{"compound": "germanium (100) surface, 2×1 dimer reconstruction, with one hydrogen atom on each dimer atom", "system": "reaction Ge-H* + HfCl4 → Ge-Cl* + HfHCl3, 1.28 nm² supercell", "method": "r2SCAN+rVV10", "newly formed Ge-Cl bond length in the product [angstrom]": 2.19}
{"compound": "pristine W(110)", "system": "MoCl5 adsorbed on a full inhibitor layer of aniline (bound by aniline → C6H6N* + ½ H2; 2.7 per nm²), 1.48 nm² supercell", "method": "transition-state theory on optB88-vdW//r2SCAN+rVV10", "remark": "not checked against measurements; the inhibitors move aside, over an unknown barrier; with estimated vibrations", "kB T² d ln k_des/dT for molecular desorption at 400 °C [eV]": 3.78, "log10 of the molecular desorption rate constant in s⁻¹ at 250 °C": -17.7, "log10 of the molecular desorption rate constant in s⁻¹ at 400 °C": -9.6, "log10 of the molecular desorption rate constant in s⁻¹ at 550 °C": -4.5}
{"compound": "amorphous HfO2 with 6.7 OH per nm²", "system": "tricarbonyl(cycloheptatriene)molybdenum adsorbed, 1.19 nm² cell", "method": "r2SCAN+rVV10", "remark": "not checked against measurements; one patch of a glass that a learned potential made", "non-dissociative adsorption energy (negative if bound) [eV]": -1.22}
{"compound": "amorphous Al2O3 surface with an OH density of 7.2 nm⁻²", "system": "reaction O-[C4H12NSi]* + MoCl5 → O-MoCl4* + [C4H12NSi]Cl at a full inhibitor layer of bis(dimethylamino)dimethylsilane (bound by SiMe2(NMe2)2 + H* → SiC4H12N* + C2H7N; 1.8 per nm²), 1.11 nm² supercell, gas pressure 10 Pa", "method": "transition-state theory on r2SCAN+rVV10", "remark": "not checked against measurements; an unconfirmed saddle; one patch of a glass that a learned potential made; other bonds change too; the slab has a lower form; with estimated vibrations", "log10 of the attempt frequency for reaction from the adsorbed state in s⁻¹ at 400 °C": 11.5, "log10 of the first-order rate constant for reaction of the adsorbed species, in s⁻¹, at 400 °C": 4.0}
{"compound": "pristine TiN(100)", "system": "reaction [C2H3O2]* + RuCpEt(CO)2 → [C2H3O2]Ru(C5H5)Et(CO)* + CO (RuCpEt(CO)2 = dicarbonyl(cyclopentadienyl)(ethyl)ruthenium) at a full inhibitor layer of acetic acid (bound by AcOH → C2H3O2* + ½ H2; 5.6 per nm²), 1.78 nm² supercell", "method": "rev-vdW-DF2//r2SCAN+rVV10", "remark": "not checked against measurements; from a constrained structure, not a true saddle", "saddle-point energy relative to the isolated reactants [eV]": 4.97, "reaction barrier from the adsorbed state [eV]": 5.34}
{"compound": "bare Cu(111)", "system": "reaction Cu-[C4H11Si]* + HfCl4 → Cu-HfCl3* + [C4H11Si]Cl at a full inhibitor layer of butylsilane (bound by SiH3(nBu) → SiC4H11* + ½ H2; 6.1 per nm²), less one molecule per cell,, 1.48 nm² cell, gas at 10 Pa", "method": "transition-state theory on r2SCAN+rVV10", "remark": "not checked against measurements; from a constrained structure, not a true saddle; with estimated vibrations", "log10 of net reaction events per site per second at 150 °C, disregarding competing reactions": -23.1, "log10 of net reaction events per site per second at 250 °C, disregarding competing reactions": -18.7, "log10 of net reaction events per site per second at 350 °C, disregarding competing reactions": -15.6}
{"compound": "(110)-oriented silicon terminated with one hydrogen per topmost surface atom", "system": "reaction Si-H* + RuO4 → Si-(RuO4·H)*, 1.25 nm² supercell", "method": "rev-vdW-DF2//r2SCAN+rVV10", "remark": "not checked against measurements", "reaction energy with the products still adsorbed, referenced to the separated reactants [eV]": -2.54}
{"compound": "amorphous SiO2 surface with an OH density of 4.1 nm⁻²", "system": "reaction O-H* + Ru(EtCp)2 → O-Ru(EtCp)* + EtCpH (Ru(EtCp)2 = bis(ethylcyclopentadienyl)ruthenium) at a full inhibitor layer of CF3COOH (bound by CF3COOH + OH* → C2O2F3* + H2O; 3.4 per nm²), less one molecule per cell,, 1.45 nm² supercell, gas pressure 10 Pa", "method": "transition-state theory on r2SCAN+rVV10", "remark": "not checked against measurements; one patch of a glass that a learned potential made; the separated products may be too high; the slab has a lower form; with estimated vibrations", "lg(A/s⁻¹), desorption of the gaseous product, T = 250 °C": 20.5, "base-10 logarithm of the product desorption rate constant in s⁻¹ at 250 °C": 11.7}
{"compound": "clean NiSi(010) facet (space group No. 62 in the Pnma setting, shortest lattice vector b)", "system": "reaction Hf(NMe2)4 → Hf(NMe2)3* + NMe2* (with further changes of bonds; Hf(NMe2)4 = tetrakis(dimethylamido)hafnium), 1.13 nm² supercell", "method": "optB88-vdW//r2SCAN+rVV10", "remark": "r2SCAN+rVV10 missed its lab check on barriers; a lower path may exist; crowded by its periodic images; other bonds change too; the slab has a lower form", "reaction barrier from the adsorbed state [eV]": 1.14, "saddle-point energy relative to the isolated reactants [eV]": -2.00}
{"compound": "GaN(0001), with OH on three in four of the top Ga atoms and H2O on the rest", "system": "reaction O-H* + Ru(EtCp)2 → O-Ru(EtCp)* + EtCpH (Ru(EtCp)2 = bis(ethylcyclopentadienyl)ruthenium), 1.05 nm² cell", "method": "r2SCAN+rVV10", "remark": "this method missed its lab check on barriers; a lower path may exist; the polar slab has an unscreened field; the slab has a lower form", "reaction barrier from the adsorbed state [eV]": 2.40, "saddle-point energy relative to the isolated reactants [eV]": 1.56}
{"compound": "pristine Ru(0001)", "system": "reaction Ru(tmm)(CO)3 → C7H5O3Ru* + H* (by C-H scission; Ru(tmm)(CO)3 = tricarbonyl(trimethylenemethane)ruthenium) at a full inhibitor layer of hexafluoroacetylacetone (enol) (bound by Hhfac → C5HO2F6* + ½ H2; 2.5 per nm²), 1.57 nm² supercell, gas pressure 10 Pa", "method": "transition-state theory on rev-vdW-DF2//r2SCAN+rVV10", "remark": "not checked against measurements; assumes that the H is carried off; the inhibitors move aside, over an unknown barrier; with estimated vibrations", "log10 of net reaction events per site per second at 150 °C, disregarding competing reactions": -14.8, "log10 of net reaction events per site per second at 250 °C, disregarding competing reactions": -12.2, "log10 of net reaction events per site per second at 350 °C, disregarding competing reactions": -10.4}
{"compound": "hydroxylated m-ZrO2(-111) surface (4.5 bridging OH/nm²)", "system": "reaction O-H* + HfCl4 → O-HfCl3* + HCl at a full inhibitor layer of acetic acid (bound by AcOH + OH* → C2H3O2* + H2O; 4.5 per nm²), less one molecule per cell,, 1.33 nm² supercell, gas pressure 10 Pa", "method": "transition-state theory on rev-vdW-DF2//r2SCAN+rVV10", "remark": "not checked against measurements; with estimated vibrations", "log10 of net reaction events per site per second at 150 °C, disregarding competing reactions": 3.9, "log10 of net reaction events per site per second at 250 °C, disregarding competing reactions": 4.1, "log10 of net reaction events per site per second at 350 °C, disregarding competing reactions": 4.1}